Computed values

(10-10) face of GaN with no adsorbed species, one impact of a neutral 15 eV Ar atom, incident along the normal, on a line that passes 1.79 Å from N at the top and 1.80 Å from Ga 0.3 Å below the top, slab at 0 K, depths below the host's highest atom, negative above it | r²SCAN molecular dynamics (remark: one trajectory, not a mean) | gain in potential energy (at 204.3 fs): 4.91 eV
(110) surface of aluminum, initially bare, with 6.7 oxygen atoms added per square nanometer, recoil ejection of O from the surface, kick along the outward normal to the O atom, which has 2 O-Al bonds to the surface and is outermost, 0.90 nm² cell at 0 K, one trajectory after a recoil of 10.56 eV | r²SCAN molecular dynamics | gain in potential energy (at 4.95 fs): 2.25 eV | gain in potential energy (at 10.99 fs): 5.53 eV | gain in potential energy (at 19.34 fs): 7.62 eV | gain in potential energy (at 28.22 fs): 8.22 eV | gain in potential energy (at 40.5 fs): 8.74 eV | gain in potential energy (at 54.28 fs): 8.80 eV